Formula, System, Functional, Remark, Fermi-contact hyperfine coupling a for silicon-29 [MHz], ²⁹Si dipolar hyperfine coupling T (A∥ = a_iso + 2T) [MHz]
Si, "Mn substitutional (Mn_Si), charge 0, spin 3/2, about C3v symmetry, nucleus: Si with 3 Si at 2.33 to 2.36 Å and 1 Mn at 2.48 Å, 2.48 Å from the atom with the most spin, mean of 3 alike", PBEsol on HSE06 geometries, may be spin-contaminated; the isotropic part lacks core polarization, 31.1, 4.42